DFT results

[r²SCAN+rVV10//rev-vdW-DF2] CH₃OH(ads) → CH₂OH(ads) + H(ads) on Ru(0001) at an O precoverage of 11.8 nm⁻², A = 1.02 nm² (remark: the same calculation in rev-vdW-DF2 missed its lab check on clean surfaces' barriers; the barrier may be too high, as the path starts above the reactants' lowest state): forward activation barrier from the adsorbed reactant = 1.36 eV, reverse barrier referenced to the products adsorbed separately = 0.63 eV, apparent activation energy relative to the gas-phase reactant = 0.40 eV, coverage-induced shift of the transition-state energy from its clean-surface value, both relative to the gas phase = 0.67 eV
[optB88-vdW//rev-vdW-DF2] PF* + * → F* + P* on Rh(100), with * a surface site (remark: the same calculation in rev-vdW-DF2 missed its lab check): forward activation barrier from the adsorbed reactant = 1.33 eV
[RPBE//rev-vdW-DF2] CO* elimination from Ir(acac)(CO)₂* to Ir(acac)(CO)* on Ir(211) precovered by 2.2 Si per nm², 1.82 nm² cell, acac: acetylacetonate (remark: the top lies below the separated reactants or products): forward activation barrier from the adsorbed reactant = -0.27 eV, apparent activation energy relative to the gas-phase reactant = -1.19 eV
[optB88-vdW//rev-vdW-DF2] the reaction MoOCl3* → MoOCl2* + Cl* on Mo(110) precovered with 10.7 NH per nm², 1.12 nm² cell (remark: the same calculation in rev-vdW-DF2 missed its lab check on clean surfaces' barriers; the layer rearranges into a higher form than its reference, and a lower one may exist; it may split as it lands): forward activation barrier from the adsorbed reactant = 0.35 eV